1. yttrium cobalt germanide (Y₂Co₃Ge) [No. 194], (101̄0) face, 13.4 Å thick: hybrid DFT (HSE06) total magnetic moment per atom 0.56 μB per atom
2. cobalt vanadium oxide (CoVO₄) [No. 12], (100) face, 16.6 Å thick: DFT (LDA) conduction band minimum below the vacuum level 7.64 eV